{"compound": "H interstitial defect in amorphous InGaZnO₄, cooling rate = 3 K/ps", "system": "average over samples, Fermi energy at the conduction band bottom, with respect to ½H₂", "method": "HSE06 hybrid DFT", "remark": "a learned potential made the glass; not checked against measurements", "minimum formation energy among the sites for charge +1 [eV]": -0.95, "ΔE_f(q = -1) at the lowest-energy site, with q = -1 limited to the hydride [eV]": 0.81}
{"compound": "a-In-Ga-Zn-O (In:Ga:Zn = 1:1:2) containing an H_i defect", "system": "E_F at CBM, ½H₂ as reference state, 162-atom structure no. 6", "method": "DD-PBE0", "remark": "a learned potential made the glass; not checked against measurements", "minimum formation energy among the sites for charge +1 [eV]": -0.65, "ΔE_f(q = -1) at the lowest-energy site, with q = -1 limited to the hydride [eV]": 0.09}